DFT results

With PBE, we obtain for NaLi3Ge8N12 in Cm, no. 8 an average electron effective mass of 0.29 m₀.

With LDA, we obtain for a sheet of In3GaTe4 in Pm (1 layer) an average electron effective mass of 0.16 m₀.

Calculations on SnGe2S5O in P1 with PBEsol yield an average electron effective mass of 0.38 m₀.

Calculations on an ultrathin sheet of ε-indium monoselenide (3 layers) with PBE+D3(BJ) yield an average electron effective mass of 0.14 m₀.

With PBEsol, we obtain for GaB3P4 in P-43m, no. 215 an average electron effective mass of 0.23 m₀.

Calculations on Sc2BiAlO6 in R-3, no. 148 with revPBE yield an average electron effective mass of 1.65 m₀.

With LDA, we obtain for BiSbSeS2 in R3m, no. 160 (remark: doubtful: the gap is so narrow that the bands may be inverted) an average electron effective mass of 0.34 m₀.

With PBE+D3(BJ), we obtain for SiCO4 in C2221 an average electron effective mass of 0.81 m₀.